Relaxed structures from a DFT study of these cases:
- an O vacancy with added N near the interface of amorphous Al2O3 on monolayer MoS2
- an O vacancy near the interface of amorphous Al2O3 on monolayer MoS2

They can include metastable forms and reference structures, such as a clean host or a free molecule. Learned potentials proposed many of the starting structures, and made any amorphous part.

A periodic cell (Al60H8Mo16NO93S32, charge +2, net moment 1 μB), relaxed in r2SCAN+rVV10:
210
Lattice="12.6898 0 0 0 10.9897 0 0 0 19.6064" pbc="T T T"
S 3.602 1.635 1.515
S 6.77 1.635 1.512
S 9.943 1.632 1.518
S 2.006 4.377 1.546
S 5.182 4.38 1.516
S 8.354 4.382 1.511
S 11.537 4.378 1.511
S 0.432 7.125 1.499
S 3.608 7.119 1.512
S 6.768 7.125 1.518
S 9.934 7.135 1.508
S 2.029 9.867 1.525
S 5.188 9.871 1.517
S 8.355 9.874 1.513
S 11.507 9.873 1.524
S 0.405 1.641 1.589
Mo 2.021 0.717 3.074
Mo 5.186 0.717 3.07
Mo 8.351 0.715 3.066
Mo 11.519 0.705 3.086
Mo 0.418 3.482 3.111
Mo 3.602 3.465 3.081
Mo 6.771 3.468 3.071
Mo 9.945 3.475 3.069
Mo 2.017 6.216 3.069
Mo 5.186 6.205 3.075
Mo 8.355 6.21 3.066
Mo 11.528 6.218 3.051
Mo 3.612 8.945 3.072
Mo 0.414 8.954 3.057
Mo 6.774 8.96 3.071
Mo 9.937 8.96 3.076
S 0.427 1.629 4.64
S 3.608 1.626 4.62
S 6.77 1.635 4.627
S 9.939 1.642 4.611
S 2.022 4.399 4.638
S 5.19 4.377 4.634
S 8.356 4.383 4.627
S 11.513 4.412 4.613
S 0.421 7.128 4.615
S 3.604 7.121 4.633
S 6.774 7.128 4.628
S 9.945 7.126 4.616
S 2.008 9.851 4.589
S 5.189 9.875 4.628
S 8.354 9.877 4.631
S 11.53 9.863 4.629
H 1.987 10.676 6.585
H 8.117 7.296 6.83
H 8.791 1.478 6.935
O 11.475 3.338 7.195
H 3.263 2.345 7.286
O 2.293 2.679 7.314
O 2.274 10.966 7.464
O 10.695 9.059 7.613
O 9.316 1.468 7.738
N 11.201 6.119 7.653
O 8.386 7.104 7.739
O 12.343 0.61 7.81
O 4.752 2.095 7.752
O 0.861 8.844 7.867
Al 11.067 1.875 7.969
O 6.712 4.615 8.002
O 3.959 4.867 8.025
O 1.115 5.409 8.027
Al 1.3 1.397 8.191
Al 12.198 4.506 8.25
Al 10.089 7.587 8.21
Al 12.102 9.827 8.235
Al 5.336 3.643 8.391
Al 2.34 4.139 8.367
Al 1.13 7.169 8.445
O 2.887 7.632 8.402
O 4.559 9.947 8.435
Al 2.629 9.476 8.496
O 5.685 7.208 8.597
Al 5.199 0.675 8.684
Al 7.147 6.122 8.652
Al 4.101 6.438 8.798
O 6.857 1.115 9.127
O 0.526 2.927 9.114
Al 8.597 1.439 9.418
Al 5.547 8.788 9.395
O 2.237 1.18 9.677
O 10.68 1.948 9.722
O 11.572 4.707 9.902
O 10.126 7.22 9.898
O 0.216 7.287 9.946
O 12.055 9.935 10.02
O 2.731 3.876 10.064
O 5.318 3.458 10.188
O 2.154 9.723 10.235
O 9.325 10.988 10.174
O 7.622 6.219 10.349
O 6.895 9.377 10.286
O 4.82 0.658 10.459
O 3.795 6.189 10.531
Al 1.691 2.594 10.593
O 8.027 2.58 10.669
Al 11.75 3.052 10.727
Al 11.53 6.306 10.734
Al 11.073 0.25 10.774
Al 3.113 0.242 10.943
Al 6.215 1.954 10.874
O 4.639 8.621 10.895
Al 0.579 8.842 10.913
Al 4.067 4.491 11.13
Al 8.223 10.099 11.171
O 12.465 1.26 11.328
Al 8.959 7.155 11.361
Al 3.461 7.566 11.653
O 0.563 3.357 11.785
Al 6.866 5.636 11.825
Al 5.618 9.965 11.795
O 9.205 8.834 11.886
O 7.025 0.2 12.024
O 2.555 1.728 12.08
Al 8.825 3.131 12.108
O 10.566 3.444 12.081
O 10.231 6.153 12.06
O 1.776 7.914 12.075
O 12.573 5.74 12.242
O 5.342 5.006 12.329
O 12.083 8.46 12.32
O 3.913 10.439 12.405
O 10.593 10.847 12.506
O 5.843 2.314 12.637
O 2.904 4.405 12.617
O 7.71 4.332 12.72
Al 0.697 1.642 12.838
O 7.767 6.817 12.784
Al 1.02 4.489 13.089
Al 10.944 4.913 13.096
Al 0.474 7.191 13.126
Al 10.604 9.154 13.111
O 8.778 1.809 13.238
O 6.197 9.03 13.212
O 4.019 7.151 13.331
Al 3.197 2.733 13.609
O 1.362 0.072 13.663
Al 10.3 1.089 13.708
Al 7.048 1.265 13.652
Al 6.08 3.843 13.719
Al 3.106 10.838 13.856
Al 3.404 5.611 14.031
O 11.991 1.585 14.07
O 1.466 2.895 14.107
O 1.582 5.916 14.129
Al 8.111 5.746 14.152
Al 4.913 8.402 14.205
O 12.192 4.383 14.304
O 9.644 4.822 14.33
O 4.324 3.907 14.499
O 9.458 8.66 14.515
O 3.696 1.308 14.651
O 12.113 7.179 14.654
O 6.55 5.276 14.844
Al 7.493 9.155 14.799
O 11.706 9.767 14.828
O 6.942 10.915 14.831
O 6.846 2.636 14.851
O 3.625 9.503 14.909
Al 0.231 0.016 15.018
O 9.795 0.46 15.231
Al 12.594 2.867 15.38
O 6.026 8.26 15.537
Al 0.053 5.681 15.672
O 3.65 5.892 15.835
O 8.46 6.588 15.766
Al 10.112 7.174 15.802
Al 12.55 8.413 15.953
Al 9.915 4.384 16.061
Al 10.022 9.838 16.054
O 0.512 1.315 16.216
O 10.813 2.856 16.237
O 1.13 9.691 16.17
Al 4.431 4.354 16.268
Al 4.077 1.458 16.403
O 11.013 5.72 16.413
O 0.682 4.151 16.472
Al 2.868 9.545 16.499
O 8.249 9.649 16.47
Al 7.021 2.778 16.616
Al 7.095 5.535 16.637
O 0.977 7.049 16.614
Al 7.065 0.046 16.675
Al 9.853 1.44 16.692
O 3.357 3.035 16.827
O 8.343 4.153 16.808
O 10.929 8.407 16.771
O 5.727 1.337 16.901
O 5.91 4.115 17.091
Al 2.639 6.641 17.127
O 3.015 0.213 17.196
O 8.163 1.465 17.162
Al 5.57 8.108 17.23
O 3.634 8.175 17.335
O 10.581 0.042 17.499
Al 1.353 0.786 17.644
Al 1.967 3.842 17.616
O 6.327 6.682 17.727
O 5.951 9.82 17.728
H 11.348 10.917 18.087
O 2.603 5.313 18.229
H 5.361 10.297 18.323
O 1.502 2.365 18.536
O 0.395 10.836 18.738
H 0.459 9.88 18.773
H 0.956 2.375 19.34

A periodic cell (Al60H8Mo16NO93S32, charge +2, net moment 1 μB), relaxed in r2SCAN+rVV10:
210
Lattice="12.6898 0 0 0 10.9897 0 0 0 19.6064" pbc="T T T"
S 3.628 1.583 1.533
S 6.796 1.583 1.534
S 9.967 1.579 1.54
S 5.21 4.327 1.533
S 8.38 4.33 1.53
S 11.562 4.327 1.525
S 0.458 7.075 1.513
S 3.636 7.068 1.525
S 6.796 7.074 1.535
S 9.959 7.085 1.526
S 2.055 9.817 1.54
S 5.216 9.822 1.535
S 8.381 9.824 1.534
S 11.531 9.824 1.544
S 0.43 1.588 1.605
S 2.035 4.326 1.557
Mo 2.046 0.665 3.091
Mo 5.21 0.666 3.09
Mo 8.377 0.664 3.09
Mo 11.544 0.655 3.109
Mo 0.448 3.431 3.122
Mo 3.628 3.413 3.096
Mo 6.796 3.415 3.09
Mo 9.97 3.422 3.086
Mo 2.044 6.165 3.08
Mo 5.212 6.154 3.09
Mo 8.382 6.159 3.085
Mo 11.555 6.168 3.066
Mo 0.441 8.903 3.071
Mo 3.638 8.893 3.086
Mo 6.8 8.908 3.09
Mo 9.962 8.91 3.096
S 3.63 1.576 4.639
S 6.794 1.584 4.648
S 9.962 1.591 4.638
S 8.383 4.331 4.645
S 11.543 4.361 4.62
S 0.451 7.077 4.628
S 3.63 7.068 4.646
S 6.799 7.075 4.644
S 9.974 7.074 4.635
S 2.034 9.796 4.603
S 5.214 9.822 4.645
S 0.453 1.581 4.657
S 2.049 4.35 4.651
S 5.214 4.325 4.65
S 8.379 9.825 4.652
S 11.557 9.809 4.651
H 1.957 10.682 6.585
H 8.194 7.258 6.814
H 9.004 2.032 7.07
H 3.246 2.371 7.315
O 2.264 2.688 7.342
O 11.432 3.495 7.279
O 2.302 10.973 7.442
O 4.712 2.111 7.748
N 11.627 6.679 7.67
O 8.44 7.092 7.735
O 12.367 0.688 7.81
O 10.522 9.323 7.754
O 9.428 1.681 7.859
O 0.788 8.98 7.866
O 6.686 4.627 7.994
O 1.109 5.381 8.008
Al 11.224 2.031 8.136
O 3.909 4.864 8.055
Al 12.04 4.897 8.055
Al 1.345 1.379 8.211
Al 10.154 7.701 8.2
Al 12.048 9.946 8.23
Al 0.811 7.205 8.26
O 2.741 7.629 8.306
Al 5.293 3.669 8.375
Al 2.275 4.142 8.401
O 4.529 9.941 8.448
Al 2.553 9.444 8.473
Al 7.127 6.15 8.62
O 5.625 7.205 8.582
Al 5.134 0.673 8.67
Al 3.982 6.48 8.752
O 6.807 1.103 9.07
O 0.489 2.793 9.226
Al 8.497 1.418 9.375
Al 5.533 8.786 9.387
O 2.354 1.146 9.657
O 11.578 4.878 9.791
O 10.867 1.936 9.912
O 10.113 7.294 9.895
O 0.242 7.353 9.967
O 2.66 3.853 10.104
O 12.077 10.008 10.062
O 9.317 0.054 10.161
O 5.276 3.451 10.173
O 7.615 6.236 10.322
O 6.896 9.374 10.279
O 2.168 9.703 10.252
O 4.851 0.637 10.477
O 3.739 6.2 10.507
Al 1.699 2.489 10.601
O 8.001 2.569 10.64
Al 11.771 3.322 10.604
Al 11.536 6.437 10.72
Al 11.052 0.298 10.788
Al 3.158 0.188 10.946
Al 6.175 1.97 10.86
O 4.655 8.605 10.907
Al 0.626 8.843 10.922
Al 4.031 4.503 11.1
Al 8.229 10.111 11.144
Al 8.956 7.182 11.338
O 0.088 0.936 11.372
Al 3.458 7.56 11.65
O 0.468 3.153 11.806
Al 6.858 5.641 11.792
Al 5.651 9.939 11.798
O 9.204 8.865 11.883
O 7.05 0.185 12.034
O 10.559 3.555 11.979
O 2.596 1.69 12.107
Al 8.838 3.14 12.056
O 10.274 6.245 12.077
O 1.788 7.92 12.121
O 12.607 5.67 12.203
O 5.331 5.004 12.295
O 12.083 8.422 12.299
O 3.949 10.409 12.423
O 10.632 10.861 12.496
O 5.843 2.307 12.63
O 2.882 4.373 12.608
O 7.709 4.329 12.68
O 7.772 6.814 12.755
Al 0.817 1.549 12.936
Al 1.012 4.415 13.09
Al 10.952 4.945 13.072
Al 0.485 7.147 13.11
Al 10.614 9.142 13.089
O 8.828 1.828 13.208
O 6.219 9.006 13.222
O 4.021 7.128 13.331
Al 7.078 1.261 13.634
Al 3.253 2.713 13.601
Al 10.325 1.079 13.718
Al 6.097 3.843 13.695
O 1.435 0.022 13.756
Al 3.181 10.812 13.89
Al 3.395 5.591 14.024
O 12.029 1.549 14.057
O 1.507 2.859 14.115
Al 8.12 5.746 14.123
O 1.57 5.864 14.129
Al 4.934 8.363 14.208
O 12.193 4.337 14.278
O 9.652 4.818 14.298
O 4.341 3.907 14.483
O 9.477 8.65 14.5
O 12.117 7.141 14.634
O 3.751 1.299 14.659
O 6.874 2.632 14.827
O 6.563 5.271 14.818
Al 7.502 9.146 14.784
O 11.733 9.734 14.821
O 6.964 10.912 14.82
O 3.666 9.475 14.939
Al 0.265 10.947 15.072
O 9.808 0.433 15.221
Al 12.592 2.834 15.383
O 6.049 8.238 15.54
Al 0.073 5.646 15.651
O 8.477 6.574 15.743
O 3.65 5.875 15.828
Al 10.133 7.144 15.773
Al 12.563 8.37 15.95
Al 9.923 4.362 16.027
Al 10.033 9.805 16.042
O 0.513 1.289 16.236
O 10.817 2.827 16.206
O 1.141 9.648 16.203
Al 4.441 4.343 16.258
Al 4.097 1.446 16.416
O 11.029 5.685 16.388
O 0.689 4.117 16.46
Al 2.886 9.523 16.52
O 8.26 9.633 16.457
Al 7.039 2.765 16.595
Al 7.111 5.522 16.615
O 0.986 7.013 16.598
Al 7.079 0.031 16.665
Al 9.867 1.41 16.685
O 3.369 3.022 16.821
O 8.356 4.138 16.783
O 10.939 8.372 16.756
O 5.75 1.328 16.896
O 8.18 1.45 17.149
O 5.926 4.101 17.064
Al 2.648 6.621 17.128
O 3.023 0.202 17.197
Al 5.59 8.087 17.231
O 3.647 8.148 17.349
O 10.604 0.013 17.48
Al 1.975 3.823 17.612
Al 1.366 0.774 17.667
O 6.345 6.658 17.717
O 5.963 9.804 17.718
H 11.354 10.883 18.087
O 2.604 5.294 18.227
H 5.402 10.269 18.349
O 1.517 2.354 18.545
O 0.406 10.818 18.75
H 0.488 9.864 18.806
H 1 2.365 19.369

A periodic cell (Al60H8Mo16NO93S32, charge +3), relaxed in r2SCAN+rVV10:
210
Lattice="12.6898 0 0 0 10.9897 0 0 0 19.6064" pbc="T T T"
S 1.212 1.012 1.727
S 4.414 1.001 1.673
S 7.602 1.012 1.733
S 2.827 3.793 1.672
S 6.023 3.765 1.693
S 4.415 6.51 1.688
S 2.797 9.237 1.712
S 6.019 9.238 1.718
S 10.735 1.026 1.757
S 9.18 3.799 1.794
S 12.31 3.816 1.77
S 1.181 6.516 1.771
S 7.629 6.493 1.773
S 9.193 9.234 1.8
S 12.281 9.229 1.799
S 10.746 6.52 1.933
Mo 2.823 0.099 3.239
Mo 4.417 2.845 3.22
Mo 1.261 2.871 3.245
Mo 5.986 0.098 3.256
Mo 9.158 0.098 3.322
Mo 12.324 0.103 3.294
Mo 7.571 2.845 3.291
Mo 10.75 2.855 3.33
Mo 2.826 5.613 3.252
Mo 5.982 5.586 3.262
Mo 1.23 8.348 3.309
Mo 4.411 8.332 3.253
Mo 7.572 8.328 3.308
Mo 9.155 5.577 3.419
Mo 12.355 5.594 3.418
Mo 10.737 8.359 3.442
S 1.25 1.046 4.765
S 4.397 1.023 4.782
S 7.538 1.014 4.84
S 12.399 3.711 4.842
S 2.86 3.778 4.762
S 5.961 3.753 4.809
S 4.407 6.51 4.815
S 2.847 9.268 4.811
S 5.967 9.261 4.827
S 10.75 1.018 4.862
S 9.141 3.712 4.901
S 1.302 6.534 4.876
S 7.504 6.49 4.86
S 9.108 9.282 4.902
S 12.366 9.299 4.886
S 10.767 6.488 5.123
H 1.683 10.762 6.612
N 10.797 6.477 6.747
H 7.697 7.693 6.858
H 8.829 2.324 7.07
O 11.167 3.581 7.203
H 2.996 2.542 7.274
O 2.01 2.828 7.299
O 2.099 0.087 7.422
O 10.47 9.296 7.511
O 4.464 2.232 7.703
O 8.065 7.385 7.697
O 12.187 0.786 7.777
O 9.216 1.803 7.784
O 0.648 9.026 7.796
O 6.36 4.783 7.929
Al 11.67 5.073 7.851
O 0.731 5.617 7.907
O 3.56 4.978 8.037
Al 9.841 7.77 7.954
Al 11.017 2.122 8.089
Al 1.153 1.498 8.187
Al 11.891 10.006 8.17
Al 4.978 3.801 8.339
O 2.658 7.776 8.326
Al 1.865 4.248 8.432
Al 0.911 7.362 8.368
O 4.342 10.08 8.398
O 5.409 7.343 8.548
Al 2.454 9.612 8.46
Al 4.926 0.818 8.646
Al 6.872 6.281 8.559
Al 3.826 6.555 8.757
O 6.593 1.266 9.026
O 0.33 3.001 9.12
Al 8.294 1.571 9.32
Al 5.339 8.924 9.356
O 2.183 1.313 9.614
O 11.333 5.06 9.61
O 9.923 7.355 9.641
O 10.722 2.106 9.85
O 0.036 7.503 9.881
O 11.83 10.073 9.938
O 9.16 0.23 10.066
O 5.011 3.578 10.127
O 2.383 4.003 10.107
O 7.409 6.345 10.233
O 6.709 9.532 10.205
O 1.975 9.86 10.192
O 4.659 0.745 10.458
Al 11.566 3.526 10.534
O 3.52 6.342 10.493
Al 1.421 2.589 10.601
O 7.794 2.751 10.558
Al 11.322 6.587 10.603
Al 11.01 0.469 10.741
Al 5.977 2.132 10.806
Al 2.935 0.361 10.941
O 4.46 8.758 10.87
Al 0.393 9.048 10.871
Al 8.062 10.289 11.041
Al 3.772 4.633 11.085
Al 8.73 7.33 11.179
O 12.667 1.059 11.316
Al 3.245 7.728 11.619
O 0.248 3.411 11.741
Al 6.633 5.792 11.72
O 9.031 8.996 11.709
Al 5.445 10.134 11.738
O 10.333 3.781 11.874
O 10.049 6.43 11.922
O 6.883 0.34 11.969
Al 8.63 3.326 11.976
O 1.563 8.089 12.044
O 2.403 1.867 12.084
O 12.363 5.879 12.119
O 5.114 5.145 12.231
O 11.867 8.615 12.237
O 10.408 0.036 12.414
O 3.726 10.555 12.403
O 5.672 2.466 12.569
O 7.502 4.509 12.619
O 2.654 4.562 12.597
O 7.548 7 12.637
Al 0.545 1.701 12.857
Al 0.773 4.601 13.018
Al 10.732 5.159 12.979
Al 0.249 7.338 13.049
Al 10.364 9.306 12.969
O 8.629 2.025 13.137
O 5.999 9.188 13.175
O 3.796 7.304 13.302
Al 10.105 1.234 13.645
Al 6.895 1.439 13.566
Al 2.988 2.89 13.586
Al 5.875 4.013 13.636
O 1.209 0.207 13.744
Al 2.945 0.011 13.86
O 11.789 1.719 14.012
Al 3.144 5.775 13.997
Al 7.889 5.959 14.035
O 1.246 3.034 14.062
O 1.318 6.064 14.068
O 11.953 4.533 14.205
O 9.441 5.074 14.217
Al 4.691 8.566 14.163
O 4.119 4.072 14.447
O 9.225 8.871 14.385
O 3.512 1.484 14.638
O 11.851 7.327 14.571
O 6.342 5.46 14.735
Al 7.282 9.311 14.719
O 6.745 0.094 14.757
O 6.669 2.808 14.769
O 11.498 9.931 14.803
O 3.432 9.666 14.919
Al 0.038 0.149 15.049
O 9.546 0.615 15.145
Al 12.368 3.016 15.313
O 5.812 8.427 15.488
Al 12.523 5.826 15.584
O 8.233 6.804 15.649
Al 9.919 7.302 15.692
O 3.386 6.031 15.804
Al 9.702 4.539 15.937
Al 12.317 8.558 15.901
Al 9.823 9.988 15.948
O 10.579 3.006 16.123
O 0.28 1.483 16.212
Al 4.197 4.505 16.216
O 0.897 9.832 16.192
O 10.796 5.855 16.336
Al 3.843 1.624 16.394
O 0.455 4.301 16.397
O 8.031 9.827 16.388
Al 6.816 2.96 16.538
Al 6.886 5.72 16.525
O 0.739 7.195 16.533
Al 2.639 9.709 16.496
Al 6.839 0.223 16.609
Al 9.629 1.592 16.605
O 8.129 4.339 16.688
O 10.68 8.541 16.686
O 5.512 1.518 16.837
O 3.123 3.203 16.816
O 5.701 4.3 16.997
O 7.945 1.639 17.091
Al 2.387 6.794 17.098
O 2.771 0.388 17.194
Al 5.34 8.277 17.175
O 3.406 8.321 17.31
O 10.378 0.198 17.392
Al 1.712 4.01 17.581
O 6.135 6.857 17.648
Al 1.099 0.956 17.661
O 5.727 9.994 17.668
H 11.099 0.079 18.031
O 2.312 5.484 18.22
H 5.146 10.481 18.262
O 1.23 2.553 18.551
O 0.142 0.008 18.75
H 0.19 10.04 18.78
H 0.668 2.639 19.33

A periodic cell (Al60H8Mo16NO93S32, charge +1), relaxed in r2SCAN+rVV10:
210
Lattice="12.6898 0 0 0 10.9897 0 0 0 19.6064" pbc="T T T"
S 4.428 1.03 1.642
S 2.843 3.822 1.649
S 1.233 1.037 1.704
S 7.619 1.041 1.699
S 10.754 1.056 1.732
S 6.039 3.793 1.662
S 12.328 3.846 1.748
S 1.198 6.549 1.75
S 4.427 6.539 1.662
S 7.647 6.519 1.747
S 2.812 9.266 1.684
S 6.028 9.268 1.679
S 9.205 3.826 1.767
S 9.216 9.262 1.771
S 12.302 9.252 1.784
S 10.765 6.548 1.9
Mo 2.848 0.126 3.218
Mo 6.004 0.123 3.225
Mo 1.275 2.898 3.221
Mo 4.433 2.873 3.195
Mo 2.845 5.641 3.234
Mo 5.995 5.611 3.237
Mo 4.427 8.364 3.23
Mo 9.172 0.126 3.292
Mo 12.341 0.133 3.274
Mo 7.593 2.874 3.261
Mo 10.774 2.877 3.311
Mo 1.249 8.38 3.295
Mo 7.588 8.372 3.273
Mo 9.18 5.604 3.397
Mo 12.374 5.632 3.396
Mo 10.757 8.379 3.425
S 4.419 1.05 4.764
S 7.554 1.041 4.813
S 10.764 1.041 4.847
S 1.268 1.073 4.75
S 12.427 3.744 4.832
S 2.877 3.804 4.752
S 5.978 3.776 4.789
S 4.424 6.541 4.794
S 7.521 6.534 4.818
S 2.867 9.3 4.8
S 5.984 9.297 4.804
S 9.158 3.735 4.88
S 1.32 6.564 4.865
S 9.111 9.313 4.88
S 12.386 9.332 4.876
S 10.786 6.517 5.105
H 1.758 10.838 6.573
N 10.807 6.481 6.742
H 7.816 7.3 6.732
H 8.773 2.216 7.031
O 11.136 3.564 7.229
H 2.952 2.547 7.274
O 1.972 2.832 7.317
O 2.085 0.102 7.444
O 10.445 9.284 7.518
O 4.434 2.229 7.726
O 8.073 7.288 7.674
O 12.16 0.781 7.797
O 9.173 1.768 7.785
Al 11.639 5.069 7.831
O 0.631 9.027 7.815
O 0.709 5.609 7.922
Al 9.831 7.754 7.943
O 6.33 4.772 7.961
Al 10.965 2.098 8.075
O 3.535 4.973 8.057
Al 1.12 1.499 8.202
Al 11.858 9.995 8.172
O 2.633 7.769 8.333
Al 4.947 3.794 8.355
Al 1.836 4.247 8.449
Al 0.881 7.355 8.364
O 4.318 10.073 8.402
Al 2.415 9.606 8.452
Al 6.853 6.27 8.571
O 5.388 7.335 8.563
Al 4.891 0.812 8.652
Al 3.804 6.553 8.762
O 6.559 1.256 9.044
O 0.311 3.006 9.15
Al 8.264 1.561 9.326
Al 5.318 8.922 9.354
O 2.157 1.316 9.627
O 11.309 5.062 9.604
O 9.898 7.364 9.648
O 10.697 2.098 9.844
O 0.017 7.499 9.888
O 11.799 10.062 9.94
O 9.134 0.23 10.08
O 4.983 3.57 10.146
O 2.36 4.006 10.125
O 7.385 6.355 10.245
O 6.689 9.527 10.205
O 1.954 9.855 10.193
O 4.63 0.73 10.469
Al 11.559 3.519 10.512
O 3.497 6.345 10.502
Al 1.399 2.588 10.617
O 7.769 2.752 10.556
Al 11.295 6.585 10.594
Al 11.013 0.469 10.745
Al 5.952 2.122 10.813
Al 2.9 0.354 10.943
O 4.438 8.761 10.87
Al 0.364 9.055 10.865
Al 8.035 10.288 11.046
Al 3.752 4.634 11.091
Al 8.712 7.334 11.184
O 12.658 1.052 11.328
Al 3.219 7.738 11.618
Al 6.614 5.8 11.732
O 9.006 9.001 11.723
Al 5.415 10.139 11.738
O 0.225 3.42 11.755
O 10.314 3.779 11.863
O 10.029 6.43 11.922
O 6.853 0.35 11.963
Al 8.609 3.326 11.97
O 1.537 8.095 12.047
O 2.389 1.875 12.099
O 12.341 5.887 12.124
O 5.091 5.155 12.239
O 11.845 8.624 12.245
O 10.393 0.04 12.418
O 3.688 10.548 12.408
O 5.642 2.468 12.574
O 7.477 4.504 12.614
O 2.631 4.572 12.605
O 7.536 6.999 12.647
Al 0.51 1.714 12.856
Al 0.75 4.611 13.019
Al 10.71 5.154 12.972
Al 10.345 9.314 12.979
O 8.605 2.025 13.13
Al 0.223 7.347 13.05
O 5.974 9.197 13.166
O 3.769 7.318 13.304
Al 10.081 1.24 13.643
Al 6.866 1.448 13.574
Al 2.962 2.899 13.594
Al 5.855 4.016 13.641
O 1.184 0.227 13.751
Al 2.919 0.025 13.863
O 11.76 1.736 14.017
Al 3.123 5.785 13.996
Al 7.869 5.959 14.041
O 1.222 3.045 14.072
O 1.294 6.073 14.071
O 11.929 4.541 14.208
O 9.417 5.061 14.211
Al 4.671 8.586 14.156
O 4.096 4.08 14.45
O 9.209 8.863 14.39
O 3.487 1.494 14.648
O 11.832 7.339 14.575
O 6.32 5.465 14.737
Al 7.246 9.339 14.721
O 6.701 0.117 14.756
O 6.652 2.819 14.768
O 11.469 9.943 14.808
O 3.418 9.687 14.924
Al 0.019 0.149 15.057
O 9.519 0.623 15.141
Al 12.342 3.024 15.316
O 5.786 8.438 15.482
Al 12.498 5.836 15.584
O 8.219 6.79 15.655
Al 9.893 7.319 15.686
O 3.363 6.041 15.799
Al 9.671 4.549 15.939
Al 12.293 8.568 15.912
Al 9.78 9.995 15.961
O 10.553 3.015 16.13
O 0.251 1.489 16.22
Al 4.173 4.517 16.219
O 0.889 9.825 16.152
O 10.771 5.865 16.328
Al 3.822 1.632 16.404
O 0.429 4.31 16.4
O 8.001 9.823 16.384
Al 6.79 2.96 16.533
Al 6.857 5.723 16.534
O 0.712 7.198 16.539
Al 2.618 9.722 16.497
Al 6.822 0.223 16.6
Al 9.606 1.594 16.606
O 8.104 4.342 16.695
O 10.654 8.547 16.689
O 5.489 1.521 16.844
O 3.097 3.213 16.812
O 5.675 4.295 16.993
O 7.922 1.643 17.087
Al 2.367 6.81 17.095
O 2.736 0.401 17.203
Al 5.327 8.277 17.173
O 3.381 8.331 17.304
O 10.339 0.196 17.393
Al 1.692 4.027 17.581
O 6.089 6.847 17.642
Al 1.071 0.985 17.677
O 5.698 9.997 17.66
H 11.09 0.051 18.001
O 2.303 5.496 18.208
H 5.158 10.467 18.304
O 1.213 2.58 18.55
O 0.036 0.026 18.659
H 0.231 10.237 19.182
H 0.716 2.656 19.375
